Calculated properties

- YSn2Bi in P4/mmm: r2SCAN+rVV10 Bi 6s orbital occupancy per atom 1.8, barycentre of the filled part of the Bi 6s band referenced to the Fermi energy -11.26 eV, Bi 6p orbital occupancy per atom 3.2, barycentre of the filled part of the Bi 6p band referenced to the Fermi energy -3.20 eV